First-principles data

With r2SCAN, we obtain for the manganese platinum oxide MnPt$_{2}$O$_{6}$ (P-31m, no. 162) a B$_{0}$ of 224 GPa.
With r2SCAN, we obtain for GdCoB4 (Pbam) a B$_{0}$ of 198 GPa.
With r2SCAN, we obtain for the zirconium niobium carbide ZrNb$_{5}$C$_{4}$ (C2/m, no. 12) a B$_{0}$ of 230 GPa.
Calculations on Zr7Ir3 (P63mc) with r2SCAN yield a B$_{0}$ of 123 GPa.
With r2SCAN, we obtain for Zr$_{5}$GaSn$_{3}$ intermetallic (P6$_{3}$/mcm, no. 193) a B$_{0}$ of 115 GPa.
Calculations on the barium rhodium platinum nitride Ba$_{2}$RhPtN (P4/mmm, no. 123) with r2SCAN+rVV10 yield a B$_{0}$ of 75 GPa.
With r2SCAN, we obtain for the barium strontium scandium oxide Ba$_{2}$SrSc$_{2}$O$_{6}$ (I4/mmm, no. 139) a B$_{0}$ of 106 GPa.
With r2SCAN, we obtain for Y2Fe2Al2C (C2/m) a B$_{0}$ of 91 GPa.
With r2SCAN, we obtain for the lanthanum iridium germanide La$_{3}$Ir$_{4}$Ge$_{4}$ (Immm, no. 71) a B$_{0}$ of 134 GPa.
With r2SCAN, we obtain for NdCo2Al8 (#55) a B$_{0}$ of 112 GPa.
With r2SCAN+U, we obtain for Na2MnSiO4 (Pc) a B$_{0}$ of 79 GPa.
With r2SCAN+rVV10, we obtain for C$_{9}$H$_{9}$ClO$_{3}$ (P2$_{1}$, no. 4) a B$_{0}$ of 12 GPa.
Calculations on TiAl3-type Pd3In (I4/mmm) with r2SCAN yield a B$_{0}$ of 161 GPa.
Calculations on PrCoAl$_{4}$ intermetallic (Pmma, no. 51) with r2SCAN yield a B$_{0}$ of 95 GPa.
With r2SCAN, we obtain for HfNiRh$_{4}$Zn$_{2}$ intermetallic (P4/mmm, no. 123) a B$_{0}$ of 205 GPa.
With r2SCAN+rVV10, we obtain for the barium lanthanum silver sulfide BaLaAgS$_{3}$ (C2/m, no. 12) a B$_{0}$ of 57 GPa.
Calculations on the yttrium phosphide YP$_{5}$ (P2$_{1}$/m, no. 11) with r2SCAN yield a B$_{0}$ of 70 GPa.
Calculations on the sodium barium palladium hydride NaBaPdH$_{3}$ (P6$_{3}$/mmc, no. 194) with r2SCAN yield a B$_{0}$ of 38 GPa.
With r2SCAN, we obtain for Y$_{3}$NS$_{3}$ (Pnma, no. 62) a B$_{0}$ of 74 GPa.
With r2SCAN+U, we obtain for the magnesium nickel iridium oxide MgNi$_{2}$IrO$_{6}$ (R3, no. 146) a B$_{0}$ of 170 GPa.
With r2SCAN, we obtain for BaSrMnCu$_{2}$As$_{2}$O$_{2}$ (I4mm, no. 107) a B$_{0}$ of 82 GPa.
Calculations on Pt4Zn3Al (I4/mmm) with r2SCAN yield a B$_{0}$ of 200 GPa.
Calculations on CaMnRhAs2 (#119) with r2SCAN yield a B$_{0}$ of 72 GPa.
Calculations on DyFeC2 (Amm2) with r2SCAN yield a B$_{0}$ of 154 GPa.
With r2SCAN, we obtain for ScNi$_{2}$Rh intermetallic (P4/mmm, no. 123) a B$_{0}$ of 169 GPa.
Calculations on CaAgZn$_{2}$Al$_{2}$ intermetallic (P-3m1, no. 164) with r2SCAN yield a B$_{0}$ of 63 GPa.
With r2SCAN+rVV10, we obtain for Sr$_{4}$Te$_{3}$S (P2/c, no. 13) a B$_{0}$ of 40 GPa.
Calculations on La5Zn3 (P4/mmm) with r2SCAN yield a B$_{0}$ of 37 GPa.
Calculations on Zr2Cr4Si5 (Ibam) with r2SCAN yield a B$_{0}$ of 125 GPa.
With r2SCAN+rVV10, we obtain for β-Nb$_{3}$Br$_{8}$ a B$_{0}$ of 32 GPa.
Calculations on Ca$_{2}$LaPdPt$_{2}$Sn$_{3}$ (Amm2, no. 38) with r2SCAN yield a B$_{0}$ of 88 GPa.
With r2SCAN, we obtain for the praseodymium cobalt germanide PrCoGe$_{2}$ (Cmcm, no. 63) a B$_{0}$ of 96 GPa.